DFT results

Formula & Symmetry & Case & Method & Remark & Result \\
\hline
TaWCo4 & P-3m1 & (10-10) surface, 8.1 Å film & PBEsol & - & density of states within about 0.2 eV of the Fermi level 1.400 states/eV per atom \\
Pt$_3$SSe$_2$Te$_3$ & Cm & - & HSE06 & - & density of states within about 0.2 eV of the Fermi level 0.186 states/eV per atom \\
Ti$_5$Rh$_4$Pt & P4/mmm & (110) facet, 8.2 Å slab & HSEsol & - & density of states within about 0.2 eV of the Fermi level 0.687 states/eV per atom \\
Cu4Al & P21/m & (001) surface, 12.7 Å film & LDA & - & density of states within about 0.2 eV of the Fermi level 0.359 states/eV per atom \\
Zr$_3$N$_2$ & R-3c & - & optB88-vdW & - & density of states within about 0.2 eV of the Fermi level 0.448 states/eV per atom \\
TiCoSn & Pnma & (010) surface, 8.1 Å film & r2SCAN & - & density of states within about 0.2 eV of the Fermi level 0.980 states/eV per atom \\
Nb$_2$BAs & P6$_3$/mmc & - & r2SCAN+D3(BJ) & - & density of states within about 0.2 eV of the Fermi level 0.288 states/eV per atom \\
4H(a)-TaSe$_2$ & - & freestanding sheet, 1L & r2SCAN+D3(BJ) & - & density of states within about 0.2 eV of the Fermi level 0.782 states/eV per atom \\
Ni6SnTe2 & I4mm & (100) surface, 5.6 Å film & PBEsol & - & density of states within about 0.2 eV of the Fermi level 0.872 states/eV per atom \\
Sc8FeCu2 & C2/m & (110) surface, 13.4 Å film & PBEsol & - & density of states within about 0.2 eV of the Fermi level 1.055 states/eV per atom \\
ZrV$_2$Ga$_4$ & I4/mmm & (101) facet, 12.0 Å slab & r2SCAN & - & density of states within about 0.2 eV of the Fermi level 0.594 states/eV per atom \\
YNiGe$_2$ & Cmcm & (001) facet, 6.2 Å slab & PBEsol & - & density of states within about 0.2 eV of the Fermi level 0.818 states/eV per atom \\
Ti$_3$VO$_8$ & Immm & (001) facet, 9.7 Å slab & r2SCAN & - & density of states within about 0.2 eV of the Fermi level 0.129 states/eV per atom; spin polarisation near the Fermi level 99.46 %; largest spin moment on one atom 1.479 μB \\
HfTiC$_2$ & Pmmn & - & r2SCAN & - & density of states within about 0.2 eV of the Fermi level 0.129 states/eV per atom \\
Ta$_8$Ru & I4/mmm & - & BEEF-vdW & - & density of states within about 0.2 eV of the Fermi level 0.987 states/eV per atom \\
Pu$_2$Pt$_2$In & P4/mbm & - & HSE03 & not the ground state & density of states within about 0.2 eV of the Fermi level 0.550 states/eV per atom; spin polarisation near the Fermi level 16.24 %; largest spin moment on one atom 4.737 μB \\